Simulation summary

[MACE-MPA-0 (machine-learned potential)] USn (space group R-3m): heat of formation = 0.04 eV per atom
[r2SCAN] CsTl2NbTe4 (space group I-42m): heat of formation = -0.64 eV per atom
[r²SCAN+rVV10+SOC] La3Cd4 (space group Immm) (remark: doubtful: it includes the strain energy of another functional's geometry): heat of formation = -0.35 eV per atom
[r2SCAN] CrFe3Se4 (space group P-43m) (remark: doubtful): heat of formation = -0.25 eV per atom
[optB86b-vdW] InSO3H (space group P-1) (remark: doubtful: it includes the strain energy of another functional's geometry): heat of formation = -1.07 eV per atom
[HSE06] LuSiNO2 (space group Imma) (remark: doubtful: it includes the strain energy of another functional's geometry): heat of formation = -2.40 eV per atom
[RPA@r²SCAN] AlB6As7 (space group R3): heat of formation = -0.13 eV per atom
[r²SCAN+D3(BJ)] ordered Zr0.5Ti0.5S2 (space group C2/m): heat of formation = -1.70 eV per atom